| formula | symmetry | system | method | remark | result |
|---|---|---|---|---|---|
| PbCdSSe | No. 186 | - | LDA | doubtful: it includes the strain energy of another functional's geometry | formation energy from the elements -0.5 eV atom⁻¹ |
| Fe2PtNi | Pmmm | (110) surface, 4.3 Å film | WC | - | DOS within ~0.2 eV of EF 1.100 states/eV per atom; degree of spin polarisation around EF -64.91 %; maximum atom-resolved spin moment 2.963 Bohr magnetons |
| IrNiSi4 | R-3m | - | PBEsol | - | unit cell dimension a 3.917 Å; c 19.23 Å; crystallographic density Dx 7.082 g cm⁻³; mean NN distance 2.362 Å; mean nearest-neighbour (NN) distance of iridium for a coordination number of 8 2.433 Å |
| GaAl3 | No. 65 | Hg(Al) (next to 8 Al and 4 Ga), 1 out of 24 | PBEsol | - | ΔE_sub 0.4 eV |